[r2SCAN] ordered Ga0.6Al0.4N (R3m), neutral vacancy on the Al sublattice (V_Al) (site 2 of 2), 40-atom cell, chemical potentials of the pure elements (remark: doubtful: two programs disagree under PBEsol): ΔE_f = 8.85 eV